Compound	System	Theory	Remark	Formation energy change ΔE_form at the VBM for defect charge +2 and a -1.5% hydrostatic change in cell volume [meV]	Formation energy change ΔE_form at the VBM for defect charge +2 and a +1.5% hydrostatic change in cell volume [meV]	Strain-induced shift in formation energy under -2% in-plane biaxial strain on (001), q = +2, E_F = E_VBM [meV]	Strain-induced shift in formation energy under +2% in-plane biaxial strain on (001), q = +2, E_F = E_VBM [meV]	Formation energy at -1% strain under [100] uniaxial stress relative to the unstrained crystal, charge state +2, energetically most favourable orientation, Fermi level at the valence band maximum [meV]	Formation energy at +1% strain under [100] uniaxial stress relative to the unstrained crystal, charge state +2, energetically most favourable orientation, Fermi level at the valence band maximum [meV]
alpha-quartz SiO2	O vacancy (V(O)), ground-state structure at each charge state q	HSE06	not checked against measurements	-10	13	-55	53	-30	13